MACE-MPA-0 (machine-learned potential) predicts that Co₄GeTa₇ in #74 (distant pair) has an energy change ΔE on forming the pair from isolated defects of 0.033 eV. DFT (PBEsol) gives FO₄PW in #15 a DOS within ~0.4 eV of EF of 0.690 states/eV per atom. In the lab, ZrO2 (phase not stated) shows an electron affinity of 2.4 eV. DFT (r2SCAN) predicts that the (110) surface of anatase-type ZrO2 in I41/amd (7.1 Å film) has an E_vac − E_CBM of 2.36 eV. DFT (r2SCAN) gives Cl₄Th(100) surface in #88 (slab thickness = 6.4 Å) (remark: doubtful: the cells may differ in a second way, such as a distortion that only some of them made, so their differences needn't come from the stated change) a computed band gap Eg of 4.68 eV.